Computed values

With r2SCAN, we obtain for orthorhombic HoMoC2 (Pnma, #62) a Ho 5d orbital occupancy per atom of 2.1, a Mo 4d orbital occupancy per atom of 4.8, a C 2p orbital occupancy per atom of 3.1 and a barycentre of the filled part of the C 2p band referenced to the Fermi energy of -3.42 eV.